Computed values

PBE gives orthorhombic BaO$_{6}$SrZr$_{2}$ in No. 65 an average volume per atom of 15.0 Å3/atom.

TASK predicts that hexagonal SeTeW in No. 186 (+1% [11-20] uniaxial strain) has a hole effective mass (harmonic mean over directions) of 0.799 m0.

PBEsol gives orthorhombic BaPb$_{2}$Se$_{7}$Zr in No. 74 (at 1.5 gigapascals) an average volume per atom of 29.1 Å3/atom.

HSE06@PBE predicts that Ba2MgCl4I2 in I4/mmm (at 0.5 GPa) has a calculated energy gap of 4.60 eV.

PET-OMat-S (machine-learned potential) gives rhombohedral ordered Sn$_{0.2}$Si$_{0.8}$C in No. 160 (-2.4% [1-100] uniaxial strain) an E(ε) − E(0) of 7.910 meV per atom and a uniaxial normal stress (compression negative) of -8.942 GPa.

revPBE gives hexagonal HfN$_{2}$Nb in No. 187 an average DOS within approximately ±0.2 eV of the Fermi level of 0.348 states/eV per atom and a mean Fermi speed of 4.557 10⁵ m/s.

HSE06 gives tetragonal ordered Sc$_{0.6}$In$_{0.4}$N in No. 139 (under biaxial strain of +1% in the (001) plane) a calculated direct band gap of 1.462 eV.

r²SCAN predicts that delta′-niobium mononitride in No. 194 (under biaxial strain of +0.5% in the (0001) plane) has an average DOS within approximately ±0.2 eV of the Fermi level of 0.179 states/eV per atom, a mean Fermi speed of 4.616 10⁵ m/s, an E(ε) − E(0) of 1.174 meV per atom and an average in-plane stress (tensile positive) of 3.703 GPa.

r²SCAN gives WNi in P4/mmm (-1.6% biaxial strain in the (001) plane) an average DOS within approximately ±0.2 eV of the Fermi level of 0.895 states/eV per atom, a mean Fermi speed of 4.367 10⁵ m/s, an E(ε) − E(0) of 8.389 meV per atom and an average in-plane stress (tensile positive) of -5.863 GPa.

GW (G0W0 from PBE) predicts that alpha-lithium metaaluminate (+1.6% [1-100] uniaxial strain) has a calculated energy gap of 8.66 eV.

RPBE+D3 predicts that SnSiO4 in P21 (at 3 GPa) has a hole effective mass (harmonic mean over directions) of 4.438 m0.

HSE06 predicts that a two-dimensional crystal of MnCdCl<sub>4</sub> (on the lattice of MgCdCl4) has a magnetic moment of 0.83 μ_B/atom.

r²SCAN gives hexagonal AlO$_{6}$ScY$_{2}$ in No. 187 (under biaxial strain of +0.5% in the (0001) plane) a calculated direct band gap of 3.649 eV.

Experiment gives unstrained ZnO (adamantine, P63mc) a band gap of 3.3 eV (300 K). LDA gives wurtzite zinc(II) oxide in No. 186 (+2.4% [0001] uniaxial strain) a calculated direct band gap of 0.990 eV.

In experiments on unstrained FeBr2 (hexagonal, P-3m1), the ordered moment is 4.4 μB (for Fe, neutron diffraction). PW91 predicts that trigonal ferrous bromide in No. 164 (lattice fixed to that of FeCl$_{2}$) has an average DOS within approximately ±0.2 eV of the Fermi level of 0.684 states/eV per atom, a mean Fermi speed of 1.651 10⁵ m/s, an electron spin polarization in an energy window around E$_{F}$ of -99.99 % and a maximum local spin moment of 3.492 μ_B.

vdW-DF predicts that rhombohedral CHf$_{7}$N$_{6}$ in No. 166 (under biaxial strain of +2% in the (0001) plane) has an average DOS within approximately ±0.4 eV of the Fermi level of 0.290 states/eV per atom.